transition-state theory on optB88-vdW//r²SCAN+rVV10 predicts that MoCl5 adsorbed on a full inhibitor layer of aniline (bound by aniline → C6H6N* + ½ H2; 3.3 per nm²), less one molecule per cell, on bare Ru(101̄0) slab (in-plane cell area 0.92 nm²) (remark: not checked against measurements; its electronic state is in doubt; r2SCAN+rVV10's magnetism here may be an artefact; with estimated vibrations) has an activation energy for molecular desorption from the Arrhenius equation at 400 °C of 2.89 eV, a log10 k_des (k_des in s⁻¹) for desorption of the intact molecule at 250 °C of -9.1, a log10 k_des (k_des in s⁻¹) for desorption of the intact molecule at 400 °C of -2.8 and a log10 k_des (k_des in s⁻¹) for desorption of the intact molecule at 550 °C of 1.1.